Simulation summary

Sr2Zn5Si (Cmcm) was studied in r2SCAN, where its worst-axis resistivity scaling figure of merit ρ0 × λ equals 26.7 ×10⁻¹⁶ Ω m² and its degree of transport spin polarisation equals 2 %.

Within r2SCAN, Zr2Pt3Si4 (Cmce) is found to have a worst-axis resistivity scaling figure of merit ρ0 × λ of 64.8 ×10⁻¹⁶ Ω m².

YSnS (#129) was studied in r2SCAN, where its worst-axis resistivity scaling figure of merit ρ0 × λ equals 68.6 ×10⁻¹⁶ Ω m².

Within r2SCAN, LuNiC2 (#38) is found to have a worst-axis resistivity scaling figure of merit ρ0 × λ of 67.4 ×10⁻¹⁶ Ω m².

Within r2SCAN, SrYPd10 (#47) is found to have a worst-axis resistivity scaling figure of merit ρ0 × λ of 18.9 ×10⁻¹⁶ Ω m².

Sr3PdBi3 (C2/m) was studied in r²SCAN+rVV10, where its worst-axis resistivity scaling figure of merit ρ0 × λ equals 84.3 ×10⁻¹⁶ Ω m².

Li2Ag2Au2InAl (P-4m2) was studied in r2SCAN, where its worst-axis resistivity scaling figure of merit ρ0 × λ equals 11.3 ×10⁻¹⁶ Ω m².

Within r2SCAN, Mg2RhAg (#123) is found to have a worst-axis resistivity scaling figure of merit ρ0 × λ of 29.3 ×10⁻¹⁶ Ω m².

Within r2SCAN, ordered BaZn2Ge1.5Si0.5 (#115) is found to have a worst-axis resistivity scaling figure of merit ρ0 × λ of 70.1 ×10⁻¹⁶ Ω m².

Within r2SCAN, Tb2Pd2Sn (#127) is found to have a worst-axis resistivity scaling figure of merit ρ0 × λ of 20.4 ×10⁻¹⁶ Ω m².

Within r2SCAN, MnRhZn (Cm) is found to have a worst-axis resistivity scaling figure of merit ρ0 × λ of 39.4 ×10⁻¹⁶ Ω m².

La5Y2In (Fmm2) was studied in r2SCAN, where its worst-axis resistivity scaling figure of merit ρ0 × λ equals 35.3 ×10⁻¹⁶ Ω m².

Within r2SCAN, Ti4C3P (R-3m) is found to have a worst-axis resistivity scaling figure of merit ρ0 × λ of 252 ×10⁻¹⁶ Ω m².

Within r2SCAN, Nb2Ni2Pd (#127) is found to have a worst-axis resistivity scaling figure of merit ρ0 × λ of 16.3 ×10⁻¹⁶ Ω m².

Y2RuPt3Ga4 (P-4m2) was studied in r2SCAN, where its worst-axis resistivity scaling figure of merit ρ0 × λ equals 27.1 ×10⁻¹⁶ Ω m².

Within r2SCAN, Sc3NiPd2Sn3 (P-62m) is found to have a worst-axis resistivity scaling figure of merit ρ0 × λ of 110 ×10⁻¹⁶ Ω m².

Within r2SCAN, La6NiAu2N (#14) is found to have a worst-axis resistivity scaling figure of merit ρ0 × λ of 49.6 ×10⁻¹⁶ Ω m².

La2YRh4Ge3 (#115) was studied in r2SCAN, where its worst-axis resistivity scaling figure of merit ρ0 × λ equals 25.5 ×10⁻¹⁶ Ω m².

Within r2SCAN, Sr3In9Ge2 (#71) is found to have a worst-axis resistivity scaling figure of merit ρ0 × λ of 31.0 ×10⁻¹⁶ Ω m².

La2IrZnC (#123) was studied in r2SCAN, where its worst-axis resistivity scaling figure of merit ρ0 × λ equals 16.7 ×10⁻¹⁶ Ω m².

Within r2SCAN, HfTaSi (#139) is found to have a worst-axis resistivity scaling figure of merit ρ0 × λ of 19.4 ×10⁻¹⁶ Ω m².

Fe2Rh (P-3m1) was studied in r2SCAN, where its worst-axis resistivity scaling figure of merit ρ0 × λ equals 21.0 ×10⁻¹⁶ Ω m² and its degree of transport spin polarisation equals 74 %.

Within r2SCAN, Ag3Zn4 (#71) is found to have a worst-axis resistivity scaling figure of merit ρ0 × λ of 10.5 ×10⁻¹⁶ Ω m².

MoCr2Pd9 (#123) was studied in r2SCAN, where its worst-axis resistivity scaling figure of merit ρ0 × λ equals 15.6 ×10⁻¹⁶ Ω m².